Simulation summary

| Crystal | Symmetry | Case | Theory | Remark | E_f [eV] |
|---|---|---|---|---|---|
| TaSi3C4 | P3m1, no. 156 | neutral vacant C site (site 2 of 4), 32-atom supercell, referenced to the pure elements | AM05 | doubtful: it includes the strain energy of another functional's geometry | 2.12 |
| Ru3RhAl4 | Im-3m | neutral Ru vacancy, 32-atom cell, from the pure elements | r2SCAN meta-GGA | - | 1.66 |